[rev-vdW-DF2] SiHCl2 adsorbed on Co/Si-terminated CoSi(100) precovered with 3.2 Me-amd per nm², 1.56 nm² cell, Me-amd: N,N'-dimethylacetamidinate (remark: the layer has a lower arrangement that the search missed): smallest bond length between Si of the adsorbate and Co of the surface = 2.22 Å, shortest Si_ads–Si_surf distance = 2.83 Å, longest Cl-Si bond length in the adsorbate = 2.18 Å, Si–H bond length in the adsorbate = 1.52 Å
[hybrid DFT (HSE06)] wurtzite zinc oxide [P6₃mc], iridium dopant on a zinc site (Ir_Zn), charge +1, spin 1, about Cs symmetry, nucleus: O with 3 Zn at 1.96 to 2.04 Å and 1 Ir at 2.01 Å, 2.01 Å from the atom with the most spin, mean of 2 alike (remark: the sign means little, as η is near 1): e²qQ/h for ¹⁷O = -3.23 MHz, quadrupole asymmetry parameter = 0.98
[DFT-PBEsol] sigma-9 (114)[1-10] symmetric tilt grain boundary in bcc Mo containing V, 1 solute atom per 0.84 nm² (remark: only its sign in r2SCAN was checked against measurements): change in ideal work of separation per segregant atom, Rice-Wang thermodynamic model, segregant remaining at its as-fractured site (negative if embrittling) = 0.33 eV
[RPBE//rev-vdW-DF2] SiH₃OCH₃* → SiH₂OCH₃* + H* on Si-terminated ZrSi₂(021) (c < a < b): transition-state energy relative to the gas-phase reactant = 0.38 eV
[hybrid DFT (HSE06)] monoclinic ZrO2 [P21/c], N on O's site next to Ti on Zr's site, in its lowest form at each charge (remark: the supercell may bias an open shell's anisotropy; its two charges lie on unlike sites or axes; not checked against measurements): (+2/-1) charge transition level above the VBM at -1.5% hydrostatic volume change = 2.023 eV, defect level E(+2/-1) − E_v, (001) biaxial strain of -2% = 2.117 eV, Fermi level above E_V at which the stable charge state changes between +2 and -1, at -1% strain under uniaxial stress along [100] = 2.047 eV, Fermi level above E_V at which the stable charge state changes between +2 and -1, at +1% strain under uniaxial stress along [100] = 2.005 eV
[PBEsol on r2SCAN geometries] monoclinic HfO2(010) between W(110) electrodes with 5.6 more O per nm², O vacancy (1.8 Å into the monoclinic HfO2(010) from the electrode's outer plane; nearest its centre are W at 2.0 Å, Hf at 2.0 Å and Hf at 2.2 Å) in a stack (remark: atoms' shifts narrowly missed their lab check; one small model of the interface): defect-induced O 1s core-level binding-energy shift without final-state effects, for an individual atom 2.6 Å from the defect centre = 0.14 eV, defect-induced O 1s core-level binding-energy shift without final-state effects, for an individual atom 2.8 Å from the defect centre = -0.01 eV, defect-induced ΔE_B(O 1s) (initial state, one atom 2.9 Å from the defect center, lower of 2 distinct values there) = -0.09 eV, initial-state contribution to the defect-induced O 1s binding-energy shift ΔE_B of an individual atom 2.9 Å from the defect center (algebraically higher of 2 distinct shifts at that distance) = -0.01 eV, defect-induced W 4f core-level binding-energy shift without final-state effects, for an individual atom 3.1 Å from the defect centre = 0.02 eV, defect-induced W 4f core-level binding-energy shift without final-state effects, for an individual atom 3.2 Å from the defect centre = 0.24 eV
[r2SCAN+rVV10] uncovered GaAs (110) crystal face, etch step *GaBr + HBr(g) → *GaBr-Br + H (on 1 As), where Br is shared with Ga (HBr splitting its H-Br bond; once the site has reacted with 1 HBr), A_cell = 1.35 nm² (remark: not checked against measurements; a barrierless path may exist; a higher saddle may lie on the way; the molecule first splits at other atoms; the saddle covers only a later part of the step; the saddle covers only part of the step): E_a (reverse) = 0.08 eV
[HSE06 on r2SCAN geometries] non-crystalline In–Ga–Zn oxide with [In]:[Ga]:[Zn] = 3:2:1, Ga atom (bonded to 4 O; 3.03 Å from the defect) at an O vacancy holding two H (charge 0; as two H on metals; the missing O was bonded to 1 In, 1 Ga and 1 Zn; nearest metals Ga at 1.8 Å, Zn at 1.9 Å, In at 2.2 Å, Ga at 3.2 Å and Ga at 3.5 Å) (remark: such values missed their lab check; a learned potential made the glass): C_Q (e²qQ/h) of ⁷¹Ga = 21.5 MHz